Calculated properties

r²SCAN predicts that Nb₈V₃N₁₂ [P3̄1m] has a highest magnetic moment on any atom of 1.52 μB, a saturation magnetisation μ_0M_s of 0.00 T, a Fermi-level spin polarization magnitude of 0.00 % and an energy gain of the FM state over the most stable alternative spin configuration of -92.7 meV per magnetic atom.

r2SCAN+U gives Cu₂O(O₂) [C2/c] a highest magnetic moment on any atom of 0.61 μB, a saturation magnetisation μ_0M_s of 0.00 T and an energy gain of the FM state over the most stable alternative spin configuration of -50 meV per magnetic atom.

r2SCAN+U gives Cu₂NiWO₅ [P4/nmm] a highest magnetic moment on any atom of 1.68 μB, a saturation magnetisation μ_0M_s of 0.00 T, a Fermi-level spin polarization magnitude of 0.00 % and an energy gain of the FM state over the most stable alternative spin configuration of -10 meV per magnetic atom.

r²SCAN predicts that Ta4CoN2 [Cmcm] has a highest magnetic moment on any atom of 1.04 μB, a saturation magnetisation μ_0M_s of 0.00 T, a Fermi-level spin polarization magnitude of 0.00 % and an energy gain of the FM state over the most stable alternative spin configuration of -12 meV per magnetic atom.

r2SCAN+U gives Zn3Co2MnO6 [Pm] (remark: the magnetic order is undecided) a highest magnetic moment on any atom of 3.96 μB, a saturation magnetisation μ_0M_s of 0.00 T and an energy gain of the FM state over the most stable alternative spin configuration of -87 meV per magnetic atom.

r²SCAN predicts that Ba₃FeTiN₄ [Pnna] (remark: the magnetic order is undecided) has a highest magnetic moment on any atom of 3.12 μB, a saturation magnetisation μ_0M_s of 0.28 T and an energy gain of the FM state over the most stable alternative spin configuration of 0.0 meV per magnetic atom.

r2SCAN+U gives DyNiPtO4 [C2/c] (remark: 4f moments left out; the magnetic order is undecided) a highest magnetic moment on any atom of 1.52 μB, a saturation magnetisation μ_0M_s of 0.00 T, a Fermi-level spin polarization magnitude of 0.00 % and an energy gain of the FM state over the most stable alternative spin configuration of -1 meV per magnetic atom.

r²SCAN gives Sc₃B [Pnma] a highest magnetic moment on any atom of 0.30 μB, a saturation magnetisation μ_0M_s of 0.30 T, a Fermi-level spin polarization magnitude of 76 % and an energy gain of the FM state over the most stable alternative spin configuration of 29 meV per magnetic atom.

r2SCAN+U predicts that Cu₂MnTiO₆ [P1] has a highest magnetic moment on any atom of 2.64 μB, a saturation magnetisation μ_0M_s of 0.00 T and an energy gain of the FM state over the most stable alternative spin configuration of -3 meV per magnetic atom.

r²SCAN gives Li₂Mn₄GaGe [P4/mmm] a highest magnetic moment on any atom of 3.83 μB, a saturation magnetisation μ_0M_s of 0.00 T, a Fermi-level spin polarization magnitude of 0.00 % and an energy gain of the FM state over the most stable alternative spin configuration of -122 meV per magnetic atom.

r2SCAN+rVV10 predicts that Cr₂RuSb₆ [P2₁/c] has a highest magnetic moment on any atom of 2.79 μB, a saturation magnetisation μ_0M_s of 0.00 T, a Fermi-level spin polarization magnitude of 0.00 % and an energy gain of the FM state over the most stable alternative spin configuration of -133 meV per magnetic atom.

r2SCAN+rVV10 predicts that Ag₂CuO(SeO₃) [P1̄] has a highest magnetic moment on any atom of 0.53 μB, a saturation magnetisation μ_0M_s of 0.00 T, a Fermi-level spin polarization magnitude of 0.00 % and an energy gain of the FM state over the most stable alternative spin configuration of -14 meV per magnetic atom.